First-principles data

Formula & Case & Functional & Remark & Log10 of the net rate per site in s⁻¹, ignoring competing reactions (250 °C) & Log10 of the net rate per site in s⁻¹, ignoring competing reactions (400 °C) & Log10 of the net rate per site in s⁻¹, ignoring competing reactions (550 °C) \\
\hline
amorphous SiO$_2$ with 4.1 OH/nm² & reaction O-H* + MoO2Cl2 → O-MoO2Cl* + HCl at a full inhibitor layer of (diethylamino)trimethylsilane (bound by SiMe3(NEt2) + H* → SiC3H9* + C4H11N; 2.8 per nm²), lateral cell area 1.45 nm², under 10 Pa of gas & transition-state theory on HSE06-D3(BJ)//r2SCAN+rVV10 & not checked against measurements; one patch of a glass that a learned potential made; the slab has a lower form; with estimated vibrations & -7.6 & -6.2 & -5.2 \\